LAK on r²SCAN geometries run on indium gallium oxide (amorphous, 2 In per 1 Ga), In atom (bonded to 6 O at 2.14 to 2.35 Å), quenched sample no. 2, free of defects (remark: such values missed their lab check, which had only other elements; a learned potential made the glass) finished: ¹¹⁵In quadrupolar coupling constant C_Q = 238 MHz